Simulation summary

hafnium zirconium titanium oxide (HfZr₂TiO₈) (space group C222, no. 21), -1% uniaxial deformation along [100]; r²SCAN; lattice constant a 5.519 Å; b 10.45 Å; cell length c 5.609 Å; D_calc 5.512 g cm⁻³; nearest-neighbor distance averaged over all atoms 2.009 Å; minimum distance from Hf to its nearest neighbors 2.067 Å
hexagonal Na3P (space group P63/mmc), on the lattice of Na3As; PW91 (remark: without LO-TO splitting); top zone-centre optical mode 205 cm-1